{"compound": "amorphous InGaZnO4 (cooled at 3 K/ps)", "system": "In atom (with a share of the trapped electrons; neighbours O at 2.08, 2.26, 2.27 and 2.49 Å; nearest metal Ga at 2.61 Å; 1.78 Å from the defect) at an O vacancy (charge 0; the missing O was bonded to 1 In, 1 Ga and 1 Zn; nearest metals Ga at 1.5 Å, Zn at 1.8 Å, In at 1.8 Å, In at 3.4 Å and Zn at 3.4 Å)", "method": "HSE06 on r²SCAN geometries", "remark": "such values missed their lab check, which had only other elements; a learned potential made the glass", "quadrupole coupling C_Q of ¹¹⁵In [MHz]": -436, "field-gradient asymmetry η": 0.66}